Simulation summary

Ga₂GeSe [I4̄2d, tetragonal] | SevenNet-0 (machine-learned potential) | compression modulus: 37 GPa
Fe₃IrSi₄ [R3, rhombohedral], Fe(Ir)[0], supercell size: 32 atoms | HISS | mean density of states in a window of roughly ±0.4 eV centred on EF: 0.177 states/eV per atom | spin polarization ratio near the Fermi energy: 16.59 % | net magnetic moment of the simulation cell (spin only): 20.74 Bohr magnetons | maximum spin magnetic moment on a single atom: 2.190 Bohr magnetons